{"formula": "bare MgO(100)", "case": "top Mg atom (originally bonded to 5 O) carrying 2 Me2amd (the surface has 2 H on its O atoms; Me2amd = N,N'-dimethylacetamidinate), 1.41 nm² cell", "xc": "r²SCAN+rVV10", "remark": "a state may be metastable", "atomic charge of Mg from Bader analysis [e]": 1.73, "total Bader charge on the ligands [e]": -1.81, "outward shift of the Mg atom [Å]": 2.07, "shortest bond distance from the Mg atom to the surface [Å]": 1.95, "residual coordination number of the Mg atom to the surface": 1}